Crystal & System & Method & Remark & Result \\
\hline
the gas-phase reaction In(dmap) + H2O → In(OH) + Hdmap & dmap: 1-dimethylamino-2-propoxo & CCSD(T)//PBE0-D3(BJ) & not checked against measurements; the saddle lies below the separated products; the reactants first form a complex; the barrier from the reactants' complex may be much higher & enthalpy of activation at 298 K (one step, relative to separated reactants) -35.3 kJ mol⁻¹ \\
gas-phase reaction V(NiPr2)4 → VH(NiPr2)3 + iPrN=CMe2 & - & ωB97M(2)//PBE0-D3(BJ) & not checked against measurements & single-step barrier height in enthalpy at 298 K 198.6 kJ mol⁻¹ \\
gas-phase ligand-exchange reaction Co(CH$_2$CHCH$_2$)(CO)$_3$ + Zn(C$_2$H$_5$)$_2$ → Co(C$_2$H$_5$)(CO)$_3$ + Zn(CH$_2$CHCH$_2$)(C$_2$H$_5$) & - & r2SCAN-D4//ωB97X-D3(BJ) & not checked against measurements; the saddle lies below the separated products & activation enthalpy at 298 K relative to the separated reactants on the singlet surface 48.8 kJ mol⁻¹ \\
the gas-phase reaction Al(CH3CH(CH2)CH3)2(CH3) → AlH(CH3CH(CH2)CH3)(CH3) + CH3C(CH2)CH3 & - & ωB97M-V//PBE0-D3(BJ) & this method missed its lab check on main-group barriers & activation enthalpy of an individual reaction step at 298 K 105.4 kJ mol⁻¹ \\